TmCuAs2 (space group P4/nmm)
functional: r2SCAN+D4
remark: not the ground state
computed VBM–CBM gap: 0.00 eV

LiKH2S2 (space group P-4m2)
functional: GGA-PBEsol
lowest zone-center optical phonon frequency (negative if imaginary): -214.1 cm-1

ReMoTe4 (space group P-6m2), P = 3 GPa
functional: LDA
density of states N(E) averaged over approximately E_F ± 0.2 eV: 0.629 states/eV per atom

Pd2Pt2GeSi3 (space group Pm)
functional: GGA-PBE
density of states N(E) averaged over approximately E_F ± 0.2 eV: 0.285 states/eV per atom